{"formula": "Pt2Se3Te", "sg": "P21/m", "case": "sheet, 3 layers", "xc": "r²SCAN+D3(BJ)", "energy of cleavage [J/m^2]": 0.5}
{"formula": "AuInTe2", "sg": "Pccm", "case": "sheet, 1 layer", "xc": "PET-OMat-S+D3(BJ) (machine-learned potential)", "energy of cleavage [J/m^2]": 0.4}
{"formula": "Ca₂CdI₆", "sg": "P-31m", "case": "two-dimensional crystal, 4 monolayers", "xc": "r²SCAN+rVV10", "energy of cleavage [J/m^2]": 0.2}
{"formula": "YFBr₂", "sg": "Immm", "case": "two-dimensional crystal, 2 monolayers", "xc": "HSE06+D3", "energy of cleavage [J/m^2]": 0.1}